Calculations on Tl6SeI4 in P4/mnc with r2SCAN+rVV10 yield a vibrational free energy (50 K) of 6 meV/atom, a vibrational free energy (100 K) of -8 meV/atom, a vibrational free energy (200 K) of -53 meV/atom, a vibrational free energy (298 K) of -110 meV/atom, a vibrational free energy (600 K) of -331 meV/atom and a vibrational free energy (1000 K) of -684 meV/atom.
Calculations on 6H-CdI2 in P-3m1 with r2SCAN+rVV10 yield a vibrational free energy (50 K) of 12 meV/atom, a vibrational free energy (100 K) of 2 meV/atom, a vibrational free energy (200 K) of -34 meV/atom, a vibrational free energy (298 K) of -83 meV/atom, a vibrational free energy (600 K) of -276 meV/atom and a vibrational free energy (1000 K) of -592 meV/atom.
With r2SCAN+rVV10, we obtain for Cs3Fe2S4 in Pnma a vibrational free energy (50 K) of 28 meV/atom, a vibrational free energy (100 K) of 22 meV/atom, a vibrational free energy (200 K) of -3 meV/atom, a vibrational free energy (298 K) of -38 meV/atom, a vibrational free energy (600 K) of -189 meV/atom and a vibrational free energy (1000 K) of -449 meV/atom.
With DFT-r2SCAN, we obtain for FeCo6Ga5 in Cmmm a vibrational free energy (50 K) of 37 meV/atom, a vibrational free energy (100 K) of 35 meV/atom, a vibrational free energy (200 K) of 21 meV/atom, a vibrational free energy (298 K) of -3 meV/atom, a vibrational free energy (600 K) of -120 meV/atom and a vibrational free energy (1000 K) of -334 meV/atom.
With r2SCAN+U, we obtain for Cr(SeO3)F in P-1 a vibrational free energy (50 K) of 69 meV/atom, a vibrational free energy (100 K) of 68 meV/atom, a vibrational free energy (200 K) of 59 meV/atom, a vibrational free energy (298 K) of 43 meV/atom, a vibrational free energy (600 K) of -41 meV/atom and a vibrational free energy (1000 K) of -208 meV/atom.
Calculations on HfV2O6 in C2/m with r2SCAN+U yield a vibrational free energy (50 K) of 73 meV/atom, a vibrational free energy (100 K) of 71 meV/atom, a vibrational free energy (200 K) of 63 meV/atom, a vibrational free energy (298 K) of 47 meV/atom, a vibrational free energy (600 K) of -35 meV/atom and a vibrational free energy (1000 K) of -199 meV/atom.
With r2SCAN+U, we obtain for Ba3MnNb2O9 in P-3m1 a vibrational free energy (50 K) of 54 meV/atom, a vibrational free energy (100 K) of 52 meV/atom, a vibrational free energy (200 K) of 39 meV/atom, a vibrational free energy (298 K) of 18 meV/atom, a vibrational free energy (600 K) of -86 meV/atom and a vibrational free energy (1000 K) of -280 meV/atom.
Calculations on ErPt2Si2 in P4/nmm with DFT-r2SCAN yield a vibrational free energy (50 K) of 34 meV/atom, a vibrational free energy (100 K) of 29 meV/atom, a vibrational free energy (200 K) of 8 meV/atom, a vibrational free energy (298 K) of -23 meV/atom, a vibrational free energy (600 K) of -159 meV/atom and a vibrational free energy (1000 K) of -400 meV/atom.
Calculations on Li2CdZrF8 in I-4 with DFT-r2SCAN yield a vibrational free energy (50 K) of 55 meV/atom, a vibrational free energy (100 K) of 53 meV/atom, a vibrational free energy (200 K) of 43 meV/atom, a vibrational free energy (298 K) of 24 meV/atom, a vibrational free energy (600 K) of -71 meV/atom and a vibrational free energy (1000 K) of -255 meV/atom.
Calculations on orthorhombic LiGaSe2 with DFT-r2SCAN yield a vibrational free energy (50 K) of 36 meV/atom, a vibrational free energy (100 K) of 32 meV/atom, a vibrational free energy (200 K) of 13 meV/atom, a vibrational free energy (298 K) of -16 meV/atom, a vibrational free energy (600 K) of -146 meV/atom and a vibrational free energy (1000 K) of -377 meV/atom.
With r2SCAN+U, we obtain for Ge2V2O7 in C2/c a vibrational free energy (50 K) of 76 meV/atom, a vibrational free energy (100 K) of 75 meV/atom, a vibrational free energy (200 K) of 66 meV/atom, a vibrational free energy (298 K) of 51 meV/atom, a vibrational free energy (600 K) of -30 meV/atom and a vibrational free energy (1000 K) of -191 meV/atom.
Calculations on CaYP7O20 in C2/c with DFT-r2SCAN yield a vibrational free energy (50 K) of 98 meV/atom, a vibrational free energy (100 K) of 96 meV/atom, a vibrational free energy (200 K) of 88 meV/atom, a vibrational free energy (298 K) of 73 meV/atom, a vibrational free energy (600 K) of -2 meV/atom and a vibrational free energy (1000 K) of -152 meV/atom.
Calculations on GeSb4Te6S in P-3m1 with r2SCAN+rVV10 yield a vibrational free energy (50 K) of 17 meV/atom, a vibrational free energy (100 K) of 9 meV/atom, a vibrational free energy (200 K) of -22 meV/atom, a vibrational free energy (298 K) of -65 meV/atom, a vibrational free energy (600 K) of -240 meV/atom and a vibrational free energy (1000 K) of -532 meV/atom.
Calculations on PuB6 in Pm-3m with DFT-r2SCAN yield a vibrational free energy (50 K) of 113 meV/atom, a vibrational free energy (100 K) of 112 meV/atom, a vibrational free energy (200 K) of 105 meV/atom, a vibrational free energy (298 K) of 94 meV/atom, a vibrational free energy (600 K) of 34 meV/atom and a vibrational free energy (1000 K) of -94 meV/atom.
Calculations on La(SeO3)F in P-1 with DFT-r2SCAN yield a vibrational free energy (50 K) of 55 meV/atom, a vibrational free energy (100 K) of 51 meV/atom, a vibrational free energy (200 K) of 35 meV/atom, a vibrational free energy (298 K) of 10 meV/atom, a vibrational free energy (600 K) of -103 meV/atom and a vibrational free energy (1000 K) of -309 meV/atom.
Calculations on CsAuCl4 in C2/c with r2SCAN+rVV10 yield a vibrational free energy (50 K) of 25 meV/atom, a vibrational free energy (100 K) of 17 meV/atom, a vibrational free energy (200 K) of -11 meV/atom, a vibrational free energy (298 K) of -51 meV/atom, a vibrational free energy (600 K) of -214 meV/atom and a vibrational free energy (1000 K) of -491 meV/atom.
Calculations on LuRe2 in P63/mmc with DFT-r2SCAN yield a vibrational free energy (50 K) of 24 meV/atom, a vibrational free energy (100 K) of 19 meV/atom, a vibrational free energy (200 K) of -4 meV/atom, a vibrational free energy (298 K) of -38 meV/atom, a vibrational free energy (600 K) of -187 meV/atom and a vibrational free energy (1000 K) of -445 meV/atom.
With DFT-r2SCAN, we obtain for Ca4SbAsO in I4mm a vibrational free energy (50 K) of 34 meV/atom, a vibrational free energy (100 K) of 30 meV/atom, a vibrational free energy (200 K) of 12 meV/atom, a vibrational free energy (298 K) of -17 meV/atom, a vibrational free energy (600 K) of -147 meV/atom and a vibrational free energy (1000 K) of -379 meV/atom.
Calculations on GdBi2O4Cl in P4/mmm with DFT-r2SCAN yield a vibrational free energy (50 K) of 47 meV/atom, a vibrational free energy (100 K) of 43 meV/atom, a vibrational free energy (200 K) of 28 meV/atom, a vibrational free energy (298 K) of 4 meV/atom, a vibrational free energy (600 K) of -111 meV/atom and a vibrational free energy (1000 K) of -320 meV/atom.
Calculations on Ag7In in Fm-3m with DFT-r2SCAN yield a vibrational free energy (50 K) of 18 meV/atom, a vibrational free energy (100 K) of 11 meV/atom, a vibrational free energy (200 K) of -18 meV/atom, a vibrational free energy (298 K) of -59 meV/atom, a vibrational free energy (600 K) of -228 meV/atom and a vibrational free energy (1000 K) of -512 meV/atom.
With DFT-r2SCAN, we obtain for L12 CoPt3 a vibrational free energy (50 K) of 25 meV/atom, a vibrational free energy (100 K) of 20 meV/atom, a vibrational free energy (200 K) of -2 meV/atom, a vibrational free energy (298 K) of -36 meV/atom, a vibrational free energy (600 K) of -183 meV/atom and a vibrational free energy (1000 K) of -437 meV/atom.
Calculations on cubic perovskite SrGeO3 with DFT-r2SCAN yield a vibrational free energy (50 K) of 62 meV/atom, a vibrational free energy (100 K) of 60 meV/atom, a vibrational free energy (200 K) of 51 meV/atom, a vibrational free energy (298 K) of 35 meV/atom, a vibrational free energy (600 K) of -54 meV/atom and a vibrational free energy (1000 K) of -227 meV/atom.
With DFT-r2SCAN, we obtain for Ta2AlC MAX phase in P63/mmc a vibrational free energy (50 K) of 57 meV/atom, a vibrational free energy (100 K) of 55 meV/atom, a vibrational free energy (200 K) of 43 meV/atom, a vibrational free energy (298 K) of 22 meV/atom, a vibrational free energy (600 K) of -78 meV/atom and a vibrational free energy (1000 K) of -267 meV/atom.
With DFT-r2SCAN, we obtain for NdZnAsO in P4/nmm a vibrational free energy (50 K) of 38 meV/atom, a vibrational free energy (100 K) of 34 meV/atom, a vibrational free energy (200 K) of 16 meV/atom, a vibrational free energy (298 K) of -12 meV/atom, a vibrational free energy (600 K) of -140 meV/atom and a vibrational free energy (1000 K) of -367 meV/atom.